Computed values

Q: What does PET-OMat-S+D3(BJ) (machine-learned potential) give for PtHfS$_4$ [C2/m]?
A: The bulk modulus is 47 GPa.

Q: What does rigid-ion Morse (force field) give for TiSnSr$_2$O$_6$ [P4/mmm]?
A: The bulk modulus is 162 GPa.

Task: estimate the MEAM (force field) result for Cu$_2$Co$_3$ [Immm].
Answer: bulk modulus 160 GPa

Q: What does DFT-PBEsol give for W$_3$Nb [Cmmm]?
A: The bulk modulus is 285 GPa.

Q: What does DFT-PBE give for ordered Ta$_{0.5}$Nb$_{0.5}$Ru [P4/mmm]?
A: The bulk modulus is 234 GPa.

Task: estimate the DFT-PBEsol result for AlCoFe$_2$ [P4/mmm].
Answer: bulk modulus 182 GPa

Q: What does PET-MAD-S 1.6 (machine-learned potential) give for ZrTi4N5 [Immm]?
A: The bulk modulus is 244 GPa.

Q: What does PET-OMAD-S (machine-learned potential) give for VTiC$_2$ [P4/mmm]?
A: The bulk modulus is 254 GPa.